Calculated properties

Compound	Symmetry	Case	Method	Minimum Bi–Si interatomic distance in charge state +1 [angstrom]	Distance of the Bi atom from the lattice site, charge +1 [angstrom]
zinc blende Ge₀.₅Si₀.₅	No. 216	Bi substituting for Ge	DD-RSH-CAM	2.60	0.04